polar orthorhombic (Pca21) Hf0.5Zr0.5O2 with Sn on 12.5% of the cation sites, stress-free, one quasi-random Hf14Zr14Sn4O64 cell, lowest unconstrained path found for polarization reversal in 32 formula units by HSE06 on r²SCAN+rVV10 geometries (remark: not checked against measurements; the saddle is unconfirmed) => polarization switching barrier 3.4 meV per formula unit
amorphous fluorinated silicon oxide (SiOF) with 7 at.% fluorine (simulation cell Si36F8O68), reaction Si-O + H2O → Si-OH + H-O of one molecule with one Si-O bond, avg. over 3 typical bond sites by r²SCAN+rVV10 (remark: this method missed its lab check on reaction energies; the glass is a bond-switching model) => reaction energy ΔE referenced to the isolated molecule and the bare glass, negative if favorable 0.28 eV